Computed values

We ran r²SCAN+rVV10 on adsorbed TaCl5 on a bare monoclinic HfO2 (-111) surface (adsorbed without dissociation, 0.76/nm²) and found that its shortest adsorbate–surface Cl–Hf distance is 2.68 Å, its shortest adsorbate–surface Ta–O distance is 1.88 Å and its largest Ta-Cl bond length change upon adsorption is 0.217 Å.